Simulation summary

We ran PBEsol on Cs2H5In (P4/mmm) and found that its bulk modulus is 17 GPa.
When Au2Hf (I4/mmm) is calculated with PBEsol, the lowest optical phonon at the zone centre (negative if imaginary) is 98.61 cm⁻¹.
We ran optPBE-vdW on AlHf2Nb (Cmcm) (remark: doubtful: it includes the strain energy of another functional's geometry) and found that its formation energy is -0.22 eV/atom.
When titanium monoselenide (P-6m2) (at the lattice parameters of ZrSe) is calculated with r2SCAN, the bulk modulus is 54 GPa.
We ran HSE06 on Hg3STe3Zn (Pmm2) and found that its calculated band gap is 0.15 eV.
When Sc2Sb2Se3Te3 (Pm) is calculated with r²SCAN+D3(BJ), the volume is 28.3 Å³/atom.
When Cu2FePd (I-4m2) (ferromagnetic alignment) is calculated with N12, the net magnetic moment is 0.76 μB/atom.
We ran MACE-MPA-0 (machine-learned potential) on B4HfTi2 (Immm) and found that its volume is 10.2 Å³/atom.
We ran HSEsol on IrNb (P4/mmm) (-1% [001] uniaxial strain) and found that its calculated band gap is 0.00 eV. Experimentally, unstrained IrNb (phase not stated) has a band gap of 0 eV (a metal, no gap).
We ran PBEsol on FLa2NSe (C2/m) and found that its formation energy is -2.47 eV/atom.
When IrLaPdSb2 (P4/nmm) (-3% [001] uniaxial strain) is calculated with PBEsol, the density of states within about 0.2 eV of the Fermi level is 0.430 states/eV per atom, the energy relative to the unstrained cell is 5.833 meV/atom and the uniaxial stress, positive in tension is -2.414 GPa.
We ran HSE06 on Ti5WMn4 (P4/mmm) and found that its volume is 13.5 Å³/atom.
We ran r2SCAN on AlFeSi2 (Cmcm) (+4.5% [001] uniaxial strain) and found that its volume is 13.1 Å³/atom.
When Pd2Ti (I4/mmm) (-1.5% [100] uniaxial strain) is calculated with MEAM (force field), the volume is 15.1 Å³/atom.
When Co5Pd2Ni (R3m) is calculated with r2SCAN, the formation energy is 0.07 eV/atom.
We ran PBEsol on Ag2AuRbS2 (C2/c) and found that its hole mass (harmonic mean over directions) is 0.479 m_e and its energy relative to the C2/m order with 67% unlike pairs is 0.328 meV/atom.